With PBEsol, we obtain for Bi₄O₇ (P1̄) a lowest ω_opt(Γ) (< 0 if imaginary) of 44.77 1/cm.
Calculations on Co4N (Pm-3m) (+2% uniaxial strain along [111], other dimensions held) with PBEsol yield a lowest ω_opt(Γ) (< 0 if imaginary) of 99.99 1/cm.